According to DD-r2SCANH, Mg2CdTeSe2 in P21 has a computed band gap of 3.46 eV.
According to DFT (r2SCAN), In3AlSb4 in Pmm2 (remark: without LO-TO splitting) has a highest zone-center phonon of 303 cm⁻¹.